Calculated properties

Calculations on AuSb₃O₆ [P2/m] (pressurized to 15 GPa) with AM05 yield a calculated energy band gap of 0.5 eV.